{"formula": "reidite (zirconium silicate)", "sg": "I4_1/a, #88", "case": "under biaxial strain of -2% in the (100) plane", "xc": "r²SCAN", "hole mass (harmonic mean over directions) [m_e]": 1.325}
{"formula": "Ca3P2", "sg": "P-3m1", "case": "-1% uniaxial strain along [11-20]", "xc": "GLLB-SC", "hole mass (harmonic mean over directions) [m_e]": 0.601}
{"formula": "monoclinic RbAlPBr", "sg": "Cc, #9", "case": "under biaxial strain of +0.5% in the (100) plane", "xc": "PBE+D3(BJ)", "hole mass (harmonic mean over directions) [m_e]": 2.068, "energy relative to the unstrained cell [meV/atom]": 0.137, "mean in-plane stress, positive in tension [GPa]": 0.165}
{"formula": "monoclinic YGa2AlO6", "sg": "Cm, #8", "xc": "GGA-PBEsol", "remark": "doubtful", "hole mass (harmonic mean over directions) [m_e]": 5.334}
{"formula": "rhombohedral KLiO8I2", "sg": "R-3m, #166", "case": "under 5 GPa", "xc": "GLLB-SC", "remark": "doubtful", "hole mass (harmonic mean over directions) [m_e]": 3.002}
{"formula": "monoclinic SnGe4SiN8", "sg": "C2/m, #12", "case": "under biaxial strain of -1.2% in the (010) plane", "xc": "GGA-PBE", "hole mass (harmonic mean over directions) [m_e]": 0.803, "energy relative to the unstrained cell [meV/atom]": 5.328, "mean in-plane stress, positive in tension [GPa]": -6.258}
{"formula": "monoclinic CaVAsO6", "sg": "Cm, #8", "xc": "vdW-DF", "remark": "doubtful", "hole mass (harmonic mean over directions) [m_e]": 6.789}
{"formula": "trigonal Ga2AlN3", "sg": "P3m1, #156", "case": "under biaxial strain of +1% in the (0001) plane", "xc": "GGA-PBE", "hole mass (harmonic mean over directions) [m_e]": 0.609, "energy relative to the unstrained cell [meV/atom]": 2.923, "mean in-plane stress, positive in tension [GPa]": 4.087}
{"formula": "monoclinic In2GeSiO7", "sg": "Cm, #8", "case": "under biaxial strain of +1.2% in the (001) plane", "xc": "GGA-PBEsol", "remark": "doubtful", "hole mass (harmonic mean over directions) [m_e]": 1.587}
{"formula": "10H-SiC", "sg": "P3m1", "case": "+2% uniaxial strain along [0001]", "xc": "GFN1-xTB (tight binding)", "hole mass (harmonic mean over directions) [m_e]": 1.007, "energy relative to the unstrained cell [meV/atom]": 5.834, "uniaxial stress, positive in tension [GPa]": 8.218, "measured": "unstrained SiC (α, P63mc): hole mass 1 m_e (weighted average)"}
{"formula": "trigonal Zn2NCl", "sg": "P3m1, #156", "xc": "r2SCAN+D4", "remark": "doubtful", "hole mass (harmonic mean over directions) [m_e]": 0.220}
{"formula": "rhombohedral Mg2SnGeO6", "sg": "R3, #146", "xc": "GGA-PBEsol", "hole mass (harmonic mean over directions) [m_e]": 2.048}
{"formula": "tetragonal CaPbHf2O6", "sg": "P4/mmm, #123", "case": "using the SrPbHf2O6 cell parameters", "xc": "GGA-PBEsol", "remark": "doubtful", "hole mass (harmonic mean over directions) [m_e]": 1.841}
{"formula": "rhombohedral Pb2HfTiO6", "sg": "R3m, #160", "xc": "GGA-PBE", "hole mass (harmonic mean over directions) [m_e]": 0.644}
{"formula": "trigonal K2PtC2", "sg": "P-3m1, #164", "case": "+1% [11-20] uniaxial strain", "xc": "GLLB-SC", "remark": "doubtful", "hole mass (harmonic mean over directions) [m_e]": 0.560}
{"formula": "CdI2 (cadmium iodide)", "case": "nanosheet", "xc": "r²SCAN", "remark": "doubtful", "hole mass (harmonic mean over directions) [m_e]": 0.710}
{"formula": "monoclinic In2AlBN4", "sg": "Pm, #6", "xc": "DFT-LDA", "remark": "doubtful", "hole mass (harmonic mean over directions) [m_e]": 0.952}
{"formula": "rutile (titanium dioxide)", "case": "+5.4% [110]/[001] shear strain", "xc": "AM05", "hole mass (harmonic mean over directions) [m_e]": 4.517, "energy relative to the unstrained cell [meV/atom]": 11.21, "shear stress [GPa]": 6.379, "measured": "unstrained TiO2 (anatase, I41/amd): hole mass 0.8 m_e"}
{"formula": "monoclinic Al2TaNbO8", "sg": "Cm, #8", "xc": "r2SCAN+rVV10", "hole mass (harmonic mean over directions) [m_e]": 2.825}
{"formula": "Ge3Si3N8", "sg": "R3", "case": "+0.5% biaxial strain in the (0001) plane", "xc": "GGA-PBE", "remark": "doubtful", "hole mass (harmonic mean over directions) [m_e]": 1.453}
{"formula": "trigonal ZrSi3O8", "sg": "P3, #143", "case": "under 1.5 GPa", "xc": "GGA-PBEsol", "remark": "doubtful", "hole mass (harmonic mean over directions) [m_e]": 2.428}
{"formula": "orthorhombic ordered AlP0.25Sb0.75", "sg": "Pmm2, #25", "case": "under biaxial strain of -1% in the (001) plane", "xc": "revPBE+D3", "hole mass (harmonic mean over directions) [m_e]": 0.320}
{"formula": "orthorhombic Th2CeO6", "sg": "Immm, #71", "case": "+1.6% [001] uniaxial strain", "xc": "r2SCAN+D4", "remark": "doubtful", "hole mass (harmonic mean over directions) [m_e]": 1.301}
{"formula": "monoclinic Zn2As2O7 (zinc pyroarsenate)", "sg": "C2/m, #12", "xc": "GGA-PBEsol", "hole mass (harmonic mean over directions) [m_e]": 1.878}
{"formula": "orthorhombic Sc2InAlN4", "sg": "Pmmm, #47", "case": "under biaxial strain of +0.75% in the (001) plane", "xc": "GGA-PBEsol", "hole mass (harmonic mean over directions) [m_e]": 0.351, "energy relative to the unstrained cell [meV/atom]": 1.675, "mean in-plane stress, positive in tension [GPa]": 3.504}
{"formula": "kalsilite (KAlSiO4)", "sg": "P6_3, #173", "case": "under biaxial strain of -2% in the (11-20) plane", "xc": "optB88-vdW", "remark": "doubtful", "hole mass (harmonic mean over directions) [m_e]": 2.000}
{"formula": "MgZnSc4O8", "sg": "F-43m", "case": "-1.2% uniaxial strain along [001]", "xc": "GGA-PBEsol", "hole mass (harmonic mean over directions) [m_e]": 1.349, "energy relative to the unstrained cell [meV/atom]": 0.858, "uniaxial stress, positive in tension [GPa]": -1.778}
{"formula": "monoclinic BeCd4Zn3S8", "sg": "Pm, #6", "xc": "DFT-LDA", "hole mass (harmonic mean over directions) [m_e]": 0.442}
{"formula": "tetragonal LaYV2O8", "sg": "I-4m2, #119", "xc": "GGA-PBEsol", "remark": "doubtful", "hole mass (harmonic mean over directions) [m_e]": 1.504}
{"formula": "monoclinic HfZrN2O", "sg": "Cm, #8", "xc": "DFT-LDA", "hole mass (harmonic mean over directions) [m_e]": 0.842}
{"formula": "double perovskite Cs2AgInBr6", "sg": "Fm-3m", "xc": "r2SCAN+D3(BJ)+SOC", "remark": "doubtful", "hole mass (harmonic mean over directions) [m_e]": 0.514}
{"formula": "monoclinic Mg2Cd2ZnHgTe6", "sg": "C2, #5", "case": "under biaxial strain of -0.5% in the (100) plane", "xc": "PBE+D3(BJ)", "hole mass (harmonic mean over directions) [m_e]": 0.177}